- baddeleyite (ZrO2), Cl–vacancy defect pair (Cl_O–V_O), charge 0, spin 1/2, on the O site with 3 Zr at a mean 2.09 Å and the O site with 3 Zr at a mean 2.09 Å, about C1 symmetry, nucleus: Zr with 7 O at 2.07 to 2.27 Å, 3.09 Å from the atom with the most spin: r2SCAN on HSE06 geometries (remark: hardly checked against measurements for such a metal; much of the isotropic part may be the PAW potential's error; the isotropic part is numerically unsure by about 3 MHz; the orbital term is left out, and may be large; the isotropic part lacks core polarization; in a test radical the isotropic part was over 25% off the all-electron value) isotropic ⁹¹Zr hyperfine coupling a 25.9 MHz